Computed values

| Crystal | Symmetry | Method | N(E) within ~0.2 eV of E_F [states/eV per atom] | Spin polarization near E_F [%] | Maximum local spin moment [Bohr magnetons] |
|---|---|---|---|---|---|
| Co3Ag2Cu2 | Cm | r2SCAN meta-GGA | 0.590 | -55.00 | 2.029 |